Computed values

intermetallic Mg4PdZn2 (R-3m, rhombohedral), (0001) slab, 7.2 Å thick layer
functional: GGA-PBEsol
work function: 3.49 eV

Hf4ZrSe8Te2 (Cm, monoclinic), two-dimensional (2D) nanosheet, 1 monolayer
functional: r2SCAN+D3(BJ)
calculated band gap: 0.22 eV

chalcopyrite cadmium silicon diarsenide
functional: r²SCAN
volume: 24.0 Å³ per atom

scandium tin nitride Sc2SnN (R-3m, rhombohedral), (11-20) slab, 4.9 Å thick layer
functional: optB88-vdW
density of states within about 0.2 eV of the Fermi level: 1.060 states/eV per atom

Ba5As3 (P63/mcm)
functional: r²SCAN
energy of formation: -1.25 eV per atom

CdHg3STe3 (Amm2, orthorhombic), Zn_Cd defect, 1 out of 4
functional: PET-OMat-S (machine-learned potential)
substitution energy: 0.17 eV

hafnium rhodium boride HfRh3B (Pm-3m, cubic), Zr_Hf defect, 1 out of 7
functional: r2SCAN-L
remark: doubtful: it includes the strain energy of another functional's geometry
substitution energy: 0.14 eV

Ta2WS5Se (Cm, monoclinic)
functional: r2SCAN+D3(BJ)
volume: 19.3 Å³ per atom

rock salt hafnium(III) nitride (Fm-3m, cubic), Al_Hf defect, 1 out of 16
functional: r²SCAN
density of states within about 0.4 eV of the Fermi level: 0.274 states/eV per atom

calcium dioxide (CaO2) (C2/c, monoclinic), (010) slab, 3.5 Å thick layer
functional: GGA-PBEsol
electron affinity: 2.30 eV

scandium tin oxide Sc2SnO2 (I4/mmm, tetragonal), (100) slab, 7.1 Å thick layer
functional: DFT-LDA
work function: 3.39 eV

cesium rubidium gold chloride CsRbAuCl (R3m, rhombohedral), (11-20) slab, 14.4 Å thick layer
functional: MS0
electron affinity: 1.61 eV

tungsten molybdenum silicide W3Mo2Si10 (I4/mmm, tetragonal), Sb_Si defect (site 2 of 5), 5% Sb-doped
functional: HSE
density of states within about 0.4 eV of the Fermi level: 0.119 states/eV per atom

KBiSSe (R3m), neutral S-on-Se antisite, 28-atom cell, from the pure elements
functional: GGA-PBEsol
defect formation energy: -0.07 eV

intermetallic MgYPd4Sn2 (R-3m, rhombohedral), (10-10) slab, 4.0 Å thick layer
functional: GGA-PBEsol
surface energy: 1.26 J/m²

cubic titanium(IV) carbide, Re_Ti defect, 12.5% Re-doped
functional: LDA (VWN)
density of states within about 0.4 eV of the Fermi level: 0.347 states/eV per atom